Simulation summary

## cubic ordered Ga0.75Al0.25P [P-43m, #215], W-on-Ga substitution (WGa), an ordered alloy
HSE06 results
ZPL energy for hole capture by the 0 charge state: 1.17 eV
relaxation energy for hole capture in charge state 0: 0.10 eV
PL peak position for radiative hole capture by the 0 charge state: 1.07 eV
emission FWHM at 300 K for hole capture in charge state 0: 0.17 eV

## Zn4SeS3 [P-43m], Sb on S's site, an ordered alloy
DD-RSH-CAM results
remark: this method missed its lab check on levels
zero-phonon line (ZPL) for electron capture at q = 0: 1.87 eV
reorganisation energy λ for electron capture by a centre of charge 0: 0.48 eV
average phonon energy for electron capture in charge state 0: 25 meV
Huang–Rhys factor (lower bound) for electron capture in the 0 charge state: 19.4
classical ΔEb for nonradiative electron capture at charge 0: 1.00 eV
vertical emission energy for radiative electron capture by the 0 state: 1.39 eV

## alpha-diarsenic tritelluride, Nb-on-As substitution (NbAs), on the 4i site with 6 Te neighbours at a mean 2.87 Å
r2SCAN+rVV10 with HSE06 band edges results
remark: this method missed its lab check on levels
zero-phonon line (ZPL) for electron capture at q = +2: 0.40 eV
reorganisation energy λ for electron capture by a centre of charge +2: 0.19 eV
average phonon energy for electron capture in charge state +2: 10 meV
Huang–Rhys factor (lower bound) for electron capture in the +2 charge state: 20.3
classical ΔEb for nonradiative electron capture at charge +2: 0.05 eV

## InAlP2 [P-4m2], C on Al's site
HSE06 results
remark: a charge may not be stable; this method missed its lab check on levels
ZPL energy for hole capture by the 0 charge state: 1.38 eV
relaxation energy for hole capture in charge state 0: 0.85 eV
average phonon energy ⟨ħω⟩ for hole trapping at a defect of charge 0: 14 meV
lower-bound Huang-Rhys factor for capture of a hole by the defect with charge 0: 59.5
ΔEb (classical, nonradiative hole capture, q = 0): 0.08 eV
PL peak position for radiative hole capture by the 0 charge state: 0.53 eV